Ba-Mg-Pd-Al compound BaMgPd2Al2 (P-3m1) by r²SCAN-L → density of states within about 0.2 eV of the Fermi energy 0.581 states/eV per atom
Ag2Ni3As (silver nickel arsenide) (R-3m) by PBEsol → density of states within about 0.2 eV of the Fermi energy 0.682 states/eV per atom, Hill shear modulus 58.49 GPa, Hill-averaged Young's modulus 156.9 GPa, second-order elastic constant C11 222.3 GPa, second-order elastic constant C12 122.5 GPa, second-order elastic constant C13 124.5 GPa
LaNiZnGe2 (I-4m2), on the lattice of LaPdZnGe2 by HSE06 → density of states within about 0.2 eV of the Fermi energy 0.223 states/eV per atom
Ti-Co-Al compound Ti2Co3Al (R-3m) by AM05 → density of states within about 0.2 eV of the Fermi energy 0.924 states/eV per atom
In-Zr-Ti compound In2ZrTi (P4mm) by rev-vdW-DF2 → density of states within about 0.2 eV of the Fermi energy 0.876 states/eV per atom, mean carrier speed at the Fermi energy 3.093 10⁵ m/s
Co2Al2Si (cobalt aluminum silicide) (P-3m1), +2% uniaxial strain along [0001] by r²SCAN+rVV10 → density of states within about 0.2 eV of the Fermi energy 0.586 states/eV per atom, E_strained − E_unstrained 4.230 meV/atom, σ (uniaxial, tension positive) 5.319 GPa
VIr (P21/m) by PBEsol → density of states within about 0.2 eV of the Fermi energy 1.222 states/eV per atom, mean carrier speed at the Fermi energy 2.879 10⁵ m/s, ħω_p (directional average) 5.311 eV, directionally averaged resistivity–mean free path product 6.817 10⁻¹⁶ Ω m²
V-Mn-Al compound V2Mn3Al (Cmmm), +1.6% uniaxial strain along [100] by r2SCAN (remark: doubtful) → density of states within about 0.2 eV of the Fermi energy 0.337 states/eV per atom, spin polarization ratio near the Fermi energy 49.89 %, largest on-site spin moment 3.184 μB, E_strained − E_unstrained 2.347 meV/atom, σ (uniaxial, tension positive) 3.451 GPa
Ti-Cd-Sn compound TiCd2Sn (P4/mmm), on the lattice of TiAu2Sn by PBEsol → density of states within about 0.2 eV of the Fermi energy 0.381 states/eV per atom, mean carrier speed at the Fermi energy 5.271 10⁵ m/s, ħω_p (directional average) 4.441 eV, unscreened plasma energy in the basal plane 4.583 eV, Drude plasma frequency for light polarized along c 4.144 eV, directionally averaged resistivity–mean free path product 16.61 10⁻¹⁶ Ω m²
CaAuAs (calcium gold arsenide) (P-6m2), +3% uniaxial strain along [1-100] by r²SCAN+D3(BJ)-ATM+SOC → density of states within about 0.2 eV of the Fermi energy 0.235 states/eV per atom, mean carrier speed at the Fermi energy 4.375 10⁵ m/s, E_strained − E_unstrained 5.797 meV/atom, σ (uniaxial, tension positive) 2.728 GPa
Nb-Ti-Mo compound NbTiMo4 (Cmmm) by HSE06 → density of states within about 0.2 eV of the Fermi energy 0.468 states/eV per atom
C15 Laves phase TaV2, -0.8% biaxial strain in the (111) plane by HISS → density of states within about 0.2 eV of the Fermi energy 1.065 states/eV per atom, E_strained − E_unstrained 0.340 meV/atom, ⟨σ_∥⟩ (tension positive) -0.943 GPa
Y-Ti-Hf-Ir compound YTiHfIr2 (I-4m2) by PBEsol → density of states within about 0.2 eV of the Fermi energy 0.910 states/eV per atom, Hill shear modulus 33.89 GPa, Hill-averaged Young's modulus 94.67 GPa, second-order elastic constant C11 180.7 GPa, second-order elastic constant C12 137.4 GPa, second-order elastic constant C13 128.7 GPa
LaFe2Ge2 (lanthanum iron germanide) (I4/mmm), +1.6% uniaxial strain along [100] by LDA → density of states within about 0.2 eV of the Fermi energy 0.727 states/eV per atom, E_strained − E_unstrained 1.913 meV/atom, σ (uniaxial, tension positive) 2.618 GPa
Hf-Rh-Zn-Ga compound HfRh4Zn2Ga (P4/mmm) by PBEsol → density of states within about 0.2 eV of the Fermi energy 0.205 states/eV per atom, Hill shear modulus 88.26 GPa, Hill-averaged Young's modulus 232.0 GPa, second-order elastic constant C11 326.7 GPa, second-order elastic constant C12 121.2 GPa, second-order elastic constant C13 170.8 GPa
HfZrTa2Si2 (Fmm2) by LDA → density of states within about 0.2 eV of the Fermi energy 0.519 states/eV per atom
TiTa2Sb (titanium tantalum antimonide) (P42/mmc) by optB88-vdW → density of states within about 0.2 eV of the Fermi energy 1.155 states/eV per atom
hexagonal Sb2Te (P-3m1), +0.75% biaxial strain in the (10-10) plane by LDA+SOC → density of states within about 0.2 eV of the Fermi energy 0.077 states/eV per atom
Ta-Ni-Ti compound TaNiTi2 (P4/mmm) by HISS → density of states within about 0.2 eV of the Fermi energy 0.465 states/eV per atom, mean carrier speed at the Fermi energy 3.614 10⁵ m/s, Hill shear modulus 77.50 GPa, Hill-averaged Young's modulus 203.0 GPa, second-order elastic constant C11 318.0 GPa, second-order elastic constant C12 71.52 GPa
Ge3SnC4 (Pm) by GFN1-xTB (tight binding) → density of states within about 0.2 eV of the Fermi energy 0.256 states/eV per atom
Y-Ir-Zn-Al compound Y3IrZn2Al3 (P-62m) by PBEsol → density of states within about 0.2 eV of the Fermi energy 0.938 states/eV per atom
Ba2Zn4Bi3P (barium zinc bismuth phosphide) (C222), +1.5% biaxial strain in the (001) plane by optB88-vdW (remark: doubtful) → density of states within about 0.2 eV of the Fermi energy 0.253 states/eV per atom
CdHg2STe2 (C222) by rSCAN → density of states within about 0.2 eV of the Fermi energy 0.023 states/eV per atom
Ca-Pd-Ag compound CaPdAg4 (F-43m), +0.5% biaxial strain in the (111) plane by SCAN+rVV10 → density of states within about 0.2 eV of the Fermi energy 0.253 states/eV per atom, E_strained − E_unstrained 0.299 meV/atom, ⟨σ_∥⟩ (tension positive) 0.688 GPa